First-principles data

According to transition-state theory on optB88-vdW//r2SCAN+rVV10, Mo(C6H6)2 adsorbed on β-Si3N4(0001) with 6.0 OH and 6.0 NH per nm² (1.50 nm² cell) (remark: not checked against measurements; a structure isn't fully relaxed; the slab has a lower form) has an Arrhenius activation energy for molecular desorption (250 °C) of 0.67 eV, a decadic logarithm of the molecular desorption rate constant in s⁻¹ at 150 °C of 8.6, a decadic logarithm of the molecular desorption rate constant in s⁻¹ at 250 °C of 10.2, a decadic logarithm of the molecular desorption rate constant in s⁻¹ at 350 °C of 11.2 and a decadic logarithm of the molecular desorption rate constant in s⁻¹ at 450 °C of 11.9. According to rev-vdW-DF2, an ordered monolayer of the phosphonic acid C8H19O3P (R-PO(OH)2 → RPO3H* + H*, R = octyl, H* on a surface anion) on bare (001)-oriented monoclinic HfO₂ surface (remark: this kind of calculation missed its lab check; at one density or more, protons moved, so the layer isn't quite the equation's product; at one density or more, includes a rearrangement of the surface) has a molecular surface concentration (2.53 or 3.79, whichever has the lower energy per molecule) of 2.53 molecules/nm². At the HSE06 (relaxed in HSE06) level, hydrogen interstitial in a-In₂O₃ (structure 1, 180 atoms per cell) (remark: a learned potential made the glass; the activation energy is too high, to judge by measurements) shows a long-range migration barrier from the lowest-energy site, charge state +1 of 1.19 eV. At the HSE06 on r2SCAN geometries level, ZnO (space group P63mc) (wurtzite structure, in tension along [0001], other stresses relaxed) (remark: the same calculation in r2SCAN missed its lab check) shows an ideal tensile strength (ITS) estimate at the critical strain from r2SCAN of 25.7 GPa. At the optB88-vdW//rev-vdW-DF2 level, the step from cyclo[C(CH₂)CHCHCHCH]* and O* (initial state) to cyclo[C(CH)CHCHCHCH]* and OH* (final state) on the Ir(211) facet (remark: not checked against measurements) shows a reaction energy E_rxn, non-interacting separate adsorbates of 0.49 eV. At the r2SCAN+rVV10 level, butanal adsorbed on Co(0001), with a full layer of H in fcc hollows (1.19 intact molecules per nm²) (remark: at best metastable, as a reacted form is lower in r2SCAN+rVV10) shows a shortest non-bonded adsorbate H to surface Co distance of 2.96 angstrom. According to HSE06, a substitutional Nb impurity at the Ta site (Nb_Ta) in B-Ta₂O₅ (remark: this charge state isn't settled) has a nearest-neighbour Nb–O distance, charge state +2 of 1.79 angstrom, a magnitude of the Nb displacement from its lattice site for defect charge +2 of 0.24 angstrom, a nearest-neighbour Nb–O distance, charge state 0 of 1.80 angstrom, a magnitude of the Nb displacement from its lattice site for defect charge 0 of 0.03 angstrom, a nearest-neighbour Nb–O distance, charge state -1 of 1.82 angstrom and a magnitude of the Nb displacement from its lattice site for defect charge -1 of 0.03 angstrom. At the HSE06 on r2SCAN geometries level, a Zn atom (bonded to 4 O; 2.59 Å from the defect) (the lower in coupling of 2 such) at interstitial H (charge -1; as a hydroxyl; nearest metals Zn at 2.6 Å, Zn at 2.6 Å, Ga at 2.6 Å, Ga at 2.6 Å and In at 2.9 Å) in amorphous In-Ga-Zn oxide (In:Ga:Zn = 1:1:2) (remark: such values missed their lab check; a learned potential made the glass; metals trap two of the electrons, and in HSE06 such forms are almost never as stable as charge +1; includes a lasting rearrangement of the glass; the sign means little, as η is near 1) shows a ⁶⁷Zn C_Q of -24.5 MHz. According to r2SCAN+rVV10, the etch step *Mo + *OH + HF(g) → *Mo-F + H2O(g) (HF turning OH into H2O; once the site has reacted with 1 HF) on Mo(110), with half a layer of O in threefold hollows (2×1) (1.12 nm² cell) has a change in zero-point energy from the adsorbed state to the transition state of -0.02 eV, a ZPVE correction to the saddle-point energy relative to isolated reactants of 0.07 eV, a zero-point vibrational energy correction to the adsorption energy before reaction of 0.09 eV and a zero-point energy correction to the reaction energy, from separated reactants to separated products of 0.00 eV. At the r2SCAN with HSE06 band edges level, Zn in an interstitial position (Znᵢ) in 3C-SiC (space group F4̄3m) (using elemental reference phases for the atomic chemical potentials) (remark: a lower state may be missing; not checked against measurements) shows a ΔH_f (E_F = E_VBM + E_g/2) of 5.38 eV and a preferred defect charge q with the electron chemical potential at mid-gap of 2 e. At the PBEsol ΔSCF on r2SCAN geometries level, an Al atom (bonded to 4 O at 1.77 to 1.85 Å; 3.6 Å into the amorphous Al2O3 from the electrode's outer plane) in a stack of amorphous Al₂O₃ MIM capacitor with W(110) electrodes (remark: atoms' shifts narrowly missed their lab check; one small model of the interface; the stack has a lower, rebuilt form; the shift's zero is unsure by a few tenths of an eV; the frozen core made Al's shifts 12% off in test molecules) shows a core-level shift (CLS) of Al 2p from its mean binding energy in amorphous Al₂O₃ between 3 and 5.5 Å from the metal of 0.25 eV, an Al 2p ΔBE (initial state only, vs. the a-Al₂O₃ average taken 3–5.5 Å from the metal) of 0.24 eV and an Al 2p final-state shift vs. the mean BE in a-Al₂O₃ at 3–5.5 Å from the metal of 0.01 eV. According to r2SCAN, interstitial O₂ in amorphous In-Zn-O (In:Zn = 5:1) (remark: a learned potential made the glass; not checked against measurements, and a related check on crystals missed) has a site-to-site standard deviation of the 0/-2 thermodynamic transition level (sites beside voids) of 0.18 eV, a site-to-site standard deviation of the 0/-1 thermodynamic transition level (sites beside voids) of 0.26 eV and a site-to-site standard deviation of the -1/-2 thermodynamic transition level (sites beside voids) of 0.21 eV.